Computed values

HSE06 predicts that Ge replacing C (site 4 of 6) in tantalum niobium vanadium carbide Ta4NbV3C8 in Pmm2 (1 out of 16) has a ΔE_sub of 4.24 eV.